First-principles data

Within LDA, hexagonal TiReTe$_{4}$ [P-6m2] (at 2 GPa) is found to have a magnetic moment per atom of 0.0 Bohr magnetons per atom.